We ran r2SCAN+rVV10 on CsBaAs3 (space group C2/m) and found that its splitting of the top two valence bands is 0.80 eV.
When KCa2AcSe4 (space group P2/m, No. 10) is calculated with r2SCAN+rVV10, the splitting of the top two valence bands is 0.03 eV.